Calculations on an In atom (bonded to 4 O; 2.66 Å from the defect) at interstitial H (charge +1; as a hydroxyl; nearest metals Ga at 2.4 Å, In at 2.7 Å, Ga at 2.8 Å, Zn at 2.9 Å and In at 3.5 Å) in low-density a-InGaZnO4 (ρ = 5.53 g/cm³) with HSE06 on r2SCAN geometries (remark: such values missed their lab check, which had only other elements; a learned potential made the glass) yield a ¹¹⁵In NQCC (C_Q) of 259 MHz.